Formula; Space group; Functional; Bulk modulus [GPa]
DyNiGe; Pnma; r²SCAN; 114